First-principles data

Calculations on the (103) facet of BaGaMg2Si (space group I4mm) with RPBE yield an adsorption energy of H by RPBE of -0.28 eV.